Calculated properties

Fm-3m Al(110) on Cmc21 BaMgF4(010), fit 2 was studied in r2SCAN+rVV10 with HSE06 band edges (remark: this method failed a lab check: a barrier's change between two metals on one substrate), where its electron barrier equals 2.14 eV and its hole barrier equals 7.32 eV.
Within r2SCAN+rVV10 with HSE06 band edges, Fe3Si(100) (Fm-3m) on top of ZnGa2O4(100) (Fd-3m) (remark: this method failed a lab check: a barrier's change between two metals on one substrate) is found to have an electron barrier of 0.792 eV and a hole barrier of 3.63 eV.
the Bi(0001)/corundum-structured Ga2O3(01−12) interface was studied in r2SCAN+rVV10 with HSE06 band edges, where its electron barrier equals 1.59 eV.
Within r2SCAN+rVV10 with HSE06 band edges, P63/mcm Zr5Al3C(10-10) on P63/mmc MoSe2(0001) (remark: this method failed a lab check: a barrier's change between two metals on one substrate) is found to have an electron barrier of 0.524 eV and a hole barrier of 0.878 eV.
Within r2SCAN+rVV10 with HSE06 band edges, monolayer GaSe on Ag(100) (remark: this method failed a lab check: a barrier's change between two contacts, against spectra) is found to have an electron barrier of 0.569 eV and a hole barrier of 2.42 eV.
Within r2SCAN+rVV10 with HSE06 band edges, Ru5Si3(100) (Pbam) on top of Na2Se(111) (Fm-3m) (remark: this method failed a lab check: a barrier's change between two metals on one substrate) is found to have an electron barrier of 0.798 eV and a hole barrier of 2.15 eV.
Within r2SCAN+rVV10 with HSE06 band edges, Sn(100) (I4_1/amd) on top of C(111) (Fd-3m) (remark: this method failed a lab check: a barrier's change between two metals on one substrate) is found to have an electron barrier of 4.13 eV and a hole barrier of 1.18 eV.
Within r2SCAN+rVV10 with HSE06 band edges, Ti(0001) (P6_3/mmc) on top of Ge2Sb2Te5(0001) (P-3m1) (remark: this method failed a lab check: a barrier's change between two metals on one substrate) is found to have an electron barrier of -0.00483 eV and a hole barrier of 0.338 eV.
Co2B(110) (I4/mcm) on top of MoO3(100) (Pnma) was studied in r2SCAN+rVV10 with HSE06 band edges (remark: this method failed a lab check: a barrier's change between two metals on one substrate), where its electron barrier equals 0.254 eV and its hole barrier equals 2.95 eV.
Pnma Ni2Si(100) on Pnma SrH2(100) was studied in r2SCAN+rVV10 with HSE06 band edges (remark: this method failed a lab check: a barrier's change between two metals on one substrate), where its electron barrier equals 1.97 eV and its hole barrier equals 2.24 eV.
When Ni on Al2O3 (amorphous) is measured, the Schottky barrier for electrons is 2.9 eV (film, ALD oxide, Ni/Al2O3/Ni diodes, Fowler-Nordheim tunnelling). Within r2SCAN+rVV10 with HSE06 band edges, the Ni(001)/corundum-structured Al2O3(0001) interface is found to have an electron barrier of 4.67 eV.
NiSi2(110) (Fm-3m) on top of Sr2GeSe4(100) (Ama2) was studied in r2SCAN+rVV10 with HSE06 band edges (remark: this method failed a lab check: a barrier's change between two metals on one substrate), where its electron barrier equals 0.849 eV and its hole barrier equals 1.78 eV.
Within r2SCAN+rVV10 with HSE06 band edges, the Cd(0001)/ZnF2(110) interface is found to have an electron barrier of 1.03 eV.
Experimentally, Cu on CdSe has a Schottky barrier for electrons of 0.33 eV (300 K, vacuum cleaved, photoresponse). Within r2SCAN with HSE06 band edges, a film of Cu on CdSe(10-10) (remark: this method failed a lab check: a barrier's change between two contacts on one III–V crystal; this method failed a lab check: a barrier's change between two nitrides or other such compounds on Si or Ge) is found to have an electron barrier of -0.0121 eV and a hole barrier of 1.43 eV.
the GaN–amorphous Al0.9Lu0.1O1.5 interface was studied in r2SCAN with hybrid band edges (remark: a learned potential made the glass; this method failed a lab check: barrier for electrons), where its electron barrier equals 2.38 eV.
the Pb(111)/HfSiO4(100) interface was studied in r2SCAN+rVV10 with HSE06 band edges, where its electron barrier equals 2.22 eV.